- H-modified monolayer MoS₂ (1.4 H/nm²), recoil ejection of H from the surface, outermost H coordinated to 1 S of the surface, one run after a 1.239 eV kick straight out along the normal, lateral cell area 1.40 nm², 0 K: r2SCAN molecular dynamics magnetic moment within the H's atomic spheres (at 3.93 fs) 0.15 μB, magnetic moment within the H's atomic spheres (at 10.21 fs) 0.32 μB, magnetic moment within the H's atomic spheres (at 20.59 fs) 0.36 μB, magnetic moment within the H's atomic spheres (at 31.17 fs) 0.38 μB
- amorphous GaZnO_x (Ga/Zn = 1/1), Zn atom (bonded to 4 O; 2.53 Å from the defect) at an O vacancy holding one H (charge -1; as H on metal; the missing O was bonded to 2 Ga and 1 Zn; nearest metals Ga at 1.8 Å, Ga at 1.8 Å, Zn at 2.4 Å, Zn at 3.0 Å and Zn at 3.3 Å): HSE06 on r2SCAN geometries (remark: such values missed their lab check; a learned potential made the glass; metals trap two of the electrons) quadrupole coupling C_Q of ⁶⁷Zn -29.3 MHz